Computed values

O6 Sc1 V1 Y2 (R3) by r2SCAN+U shifted to the HSE06 gap => ordinary index n_o at 589 nm (E ⊥ c) 2.06, refractive index n_c at 589 nm 2.01